Computed values

MnPd4Zn3 [Pmmm]; PET-OMat-S (machine-learned potential); formation energy -0.49 eV/atom
Fe<sub>5</sub>Pt<sub>2</sub>Pd<sub>2</sub>Ni [No. 99]; HSE06 hybrid DFT (remark: doubtful: it includes the strain energy of another functional's geometry); formation energy -0.34 eV/atom
Au<sub>4</sub>In [No. 87]; HSE06 hybrid DFT (remark: doubtful: it includes the strain energy of another functional's geometry); formation energy -0.12 eV/atom
KCaAs [No. 129]; DFT (PBEsol); formation energy -0.84 eV/atom
InSnBi [No. 156]; SevenNet-l3i5 (machine-learned potential); formation energy 0.05 eV/atom
PdAgO<sub>2</sub> [No. 12]; WC (remark: doubtful: it includes the strain energy of another functional's geometry); formation energy -0.36 eV/atom
MnFe<sub>2</sub>Ga [No. 71]; DFT (PBEsol); formation energy -0.05 eV/atom
Mn<sub>2</sub>AuC [No. 166]; DFT (PBEsol); formation energy -0.05 eV/atom
Mg<sub>3</sub>Au<sub>2</sub>In<sub>4</sub> [No. 12]; MS1 (remark: doubtful: it includes the strain energy of another functional's geometry); formation energy -0.34 eV/atom
LuAgSn [No. 186]; optB88-vdW (remark: doubtful: it includes the strain energy of another functional's geometry); formation energy -0.40 eV/atom
TiVO<sub>4</sub> [No. 20]; HSE06 hybrid DFT (remark: doubtful: it includes the strain energy of another functional's geometry); formation energy -2.89 eV/atom
PtCo<sub>2</sub>Ru<sub>2</sub>Al<sub>5</sub> [No. 12]; DFT (PBEsol); formation energy -0.47 eV/atom
ZnCdAs<sub>2</sub>O<sub>7</sub> [No. 1]; LAK (remark: doubtful: it includes the strain energy of another functional's geometry); formation energy -1.58 eV/atom
Ca<sub>2</sub>Mg<sub>10</sub>AlGa<sub>3</sub> [No. 5]; r2SCAN meta-GGA; formation energy -0.17 eV/atom
Al<sub>4</sub>Ga<sub>2</sub>AsP<sub>5</sub> [No. 1]; WC; formation energy -0.50 eV/atom
cesium hexabromotungstate(IV) (Cs2WBr6) [Fm-3m, no. 225]; mBEEF (remark: doubtful: it includes the strain energy of another functional's geometry); formation energy -1.23 eV/atom [experiment: formation enthalpy = -1132 kJ/mol, or -1.304 eV/atom (single crystal, 298 K)]
TaPtSe<sub>3</sub>Te [No. 8]; r2SCAN+rVV10 (remark: doubtful: it includes the strain energy of another functional's geometry); formation energy -0.53 eV/atom
MoCr<sub>4</sub> [No. 87]; HSE06 hybrid DFT (remark: doubtful: it includes the strain energy of another functional's geometry); formation energy 0.89 eV/atom
ZnCd5S2SeTe3 [Cm]; r2SCAN meta-GGA; formation energy -0.65 eV/atom
Sc4Ru3Fe [I4/mmm]; r2SCAN+rVV10 (remark: doubtful: it includes the strain energy of another functional's geometry); formation energy -0.43 eV/atom
Ta<sub>12</sub>RhAuSb<sub>2</sub> [No. 25]; SevenNet-l3i5 (machine-learned potential); formation energy -0.13 eV/atom
Sc2PTe2 [R-3m]; PET-MAD-S 1.6 (machine-learned potential) (remark: doubtful: it includes the strain energy of another functional's geometry); formation energy -1.31 eV/atom
Pt<sub>4</sub>Si [No. 129]; SevenNet-0 (machine-learned potential); formation energy -0.44 eV/atom
BaCa4Zn [P4/mmm]; r2SCAN meta-GGA; formation energy -0.04 eV/atom
SnGeTe<sub>3</sub> [No. 46]; MS-PBEl (remark: doubtful: it includes the strain energy of another functional's geometry); formation energy -0.09 eV/atom
Hf4AlP [P4/mcc]; r2SCAN+SOC (remark: doubtful: it includes the strain energy of another functional's geometry); formation energy -0.71 eV/atom
Ba<sub>2</sub>SnPb<sub>3</sub>Te<sub>6</sub> [No. 8]; r2SCAN meta-GGA; formation energy -0.97 eV/atom
HfZr<sub>3</sub>Ta<sub>2</sub>W<sub>2</sub>Si<sub>4</sub> [No. 6]; MACE-MPA-0 (machine-learned potential); formation energy -0.69 eV/atom
Y<sub>2</sub>NiGe<sub>3</sub> [No. 191]; BEEF-vdW (remark: doubtful: it includes the strain energy of another functional's geometry); formation energy -0.70 eV/atom
La<sub>2</sub>NiAgZn [No. 11]; r2SCAN meta-GGA; formation energy -0.32 eV/atom
La5YP2S4 [P1]; r2SCAN meta-GGA; formation energy -2.27 eV/atom
delta-Y<sub>4</sub>Zr<sub>3</sub>O<sub>12</sub>; HSE06 hybrid DFT; formation energy -3.68 eV/atom